Relaxed structures from a DFT study of Al(acac)(CH3)2 adsorbed on Mo(111)

They can include metastable forms and reference structures, such as a clean host or a free molecule. Learned potentials proposed many of the starting structures, and made any amorphous part.

A slab (AlC7H13Mo108O2), relaxed in rev-vdW-DF2 with the first 54 atoms held:
131
Lattice="13.3588 0 0 -6.6794 11.5691 0 0 0 27.5" pbc="T T F"
Mo 0 2.571 6
Mo 4.453 2.571 6
Mo 8.906 2.571 6
Mo -2.226 6.427 6
Mo 2.227 6.427 6
Mo 6.679 6.427 6
Mo -4.453 10.284 6
Mo 0 10.284 6
Mo 4.453 10.284 6
Mo 2.227 1.286 6.909
Mo 6.679 1.286 6.909
Mo 11.132 1.286 6.909
Mo 0 5.142 6.909
Mo 4.453 5.142 6.909
Mo 8.906 5.142 6.909
Mo -2.226 8.998 6.909
Mo 2.226 8.998 6.909
Mo 6.679 8.998 6.909
Mo 0 0 7.818
Mo 4.453 0 7.818
Mo 8.906 0 7.818
Mo -2.227 3.856 7.818
Mo 2.226 3.856 7.818
Mo 6.679 3.856 7.818
Mo -4.453 7.713 7.818
Mo 0 7.713 7.818
Mo 4.453 7.713 7.818
Mo 0 2.571 8.727
Mo 4.453 2.571 8.727
Mo 8.906 2.571 8.727
Mo -2.226 6.427 8.727
Mo 2.227 6.427 8.727
Mo 6.679 6.427 8.727
Mo -4.453 10.284 8.727
Mo 0 10.284 8.727
Mo 4.453 10.284 8.727
Mo 2.227 1.286 9.636
Mo 6.679 1.286 9.636
Mo 11.132 1.286 9.636
Mo 0 5.142 9.636
Mo 4.453 5.142 9.636
Mo 8.906 5.142 9.636
Mo -2.226 8.998 9.636
Mo 2.226 8.998 9.636
Mo 6.679 8.998 9.636
Mo 0 0 10.545
Mo 4.453 0 10.545
Mo 8.906 0 10.545
Mo -2.227 3.856 10.545
Mo 2.226 3.856 10.545
Mo 6.679 3.856 10.545
Mo -4.453 7.713 10.545
Mo 0 7.713 10.545
Mo 4.453 7.713 10.545
Mo 0 2.571 11.467
Mo 4.455 2.574 11.456
Mo 8.906 2.574 11.469
Mo -2.22 6.426 11.461
Mo 2.225 6.434 11.465
Mo 6.676 6.428 11.465
Mo -4.456 10.287 11.459
Mo 0.003 10.279 11.466
Mo 4.456 10.279 11.465
Mo 2.229 1.284 12.394
Mo 6.681 1.29 12.395
Mo 11.137 1.283 12.402
Mo 0.003 5.144 12.392
Mo 4.457 5.144 12.396
Mo 8.899 5.146 12.405
Mo -2.226 8.999 12.356
Mo 2.227 8.995 12.403
Mo 6.685 8.995 12.403
Mo -4.432 7.717 13.241
Mo -2.221 11.546 13.228
Mo 8.906 0.003 13.297
Mo 2.224 3.86 13.254
Mo 6.683 3.868 13.265
Mo 11.123 3.861 13.301
Mo -0.028 7.722 13.304
Mo 4.457 7.708 13.295
Mo -6.674 11.564 13.287
Mo 4.461 2.569 14.191
Mo -2.263 6.439 14.235
Mo -4.425 10.253 14.226
Mo -0.031 10.286 14.248
Mo 0.013 2.589 14.263
Mo 8.897 2.578 14.257
Mo 2.219 6.41 14.266
Mo 6.727 6.429 14.275
Mo 4.45 10.288 14.287
Mo 2.244 1.278 15.005
Mo 6.687 1.29 15.016
Mo 11.143 1.292 15.025
Mo -0.003 5.139 15.018
Mo 4.459 5.136 15.024
Mo 8.898 5.17 15.049
Mo 2.208 8.989 15.023
Mo 6.724 8.971 15.024
Mo -2.256 8.98 15.112
Mo 0.004 0 15.726
Mo -2.222 3.848 15.738
Mo 4.451 7.703 15.732
Mo 2.234 11.568 15.736
Mo 2.235 3.869 15.841
Mo 6.64 3.857 15.849
Mo 0.074 7.652 15.77
Mo 4.45 0.027 15.851
Mo -4.446 7.771 15.94
Al 4.393 2.576 16.915
C -2.683 8.665 17.491
H -1.817 6.677 17.73
C -2.293 10.077 17.651
O 4.38 0.853 17.839
O -4 8.297 17.767
H -1.212 10.207 17.795
C -3.06 11.251 17.89
H 1.697 0.648 17.984
H 7.13 3.057 17.956
C 6.053 3.342 18.041
C 2.792 3.503 18.041
H -0.638 8.032 17.984
H 1.744 3.131 18.081
C -1.695 7.697 18.124
H -5.009 10.415 18.129
H 2.798 4.594 18.228
H 5.978 4.382 18.404
C -4.462 11.332 18.394
H 5.707 2.685 18.859
H 3.274 3.039 18.921
H -1.835 7.665 19.221
H -4.467 11.419 19.497
